First-principles data

Formula & Case & Functional & Remark & Result \\
\hline
4L-WSe$_{2}$ in the AbA-BcB-AbA-BcB configuration & stacking listed bottom to top, anions in uppercase & r²SCAN+rVV10 & - & spacing between the facing atomic planes of layers 1 and 2 (from the bottom) 3.281 Å; spacing between the facing atomic planes of layers 2 and 3 (from the bottom) 3.276 Å; spacing between the facing atomic planes of layers 3 and 4 (from the bottom) 3.281 Å \\
MoS$_{2}$/WS$_{2}$/WS$_{2}$ trilayer with AbA CaC AbA stacking (bottom to top) & sites labeled bottom to top, uppercase for anions and lowercase for cations, strained to the same lattice parameter & rev-vdW-DF2 & not checked against measurements & spacing between the facing atomic planes of layers 1 and 2 (from the bottom) 3.032 Å; spacing between the facing atomic planes of layers 2 and 3 (from the bottom) 3.050 Å \\
5-layer stack of BN in Ab Bc Ca Ac Cb stacking & stacking listed bottom to top, anions in uppercase & optB86b-vdW & not checked against measurements & spacing between the facing atomic planes of layers 1 and 2 (from the bottom) 3.258 Å; spacing between the facing atomic planes of layers 2 and 3 (from the bottom) 3.251 Å; spacing between the facing atomic planes of layers 3 and 4 (from the bottom) 3.263 Å; spacing between the facing atomic planes of layers 4 and 5 (from the bottom) 3.255 Å \\
5-layer-thick MoS$_{2}$ nanosheet stacked in the order AbA, CaC, AbA, CaC, AbA & stacking listed bottom to top, anions in uppercase & LDA & not checked against measurements & spacing between the facing atomic planes of layers 1 and 2 (from the bottom) 2.892 Å; spacing between the facing atomic planes of layers 2 and 3 (from the bottom) 2.900 Å; spacing between the facing atomic planes of layers 3 and 4 (from the bottom) 2.900 Å; spacing between the facing atomic planes of layers 4 and 5 (from the bottom) 2.892 Å \\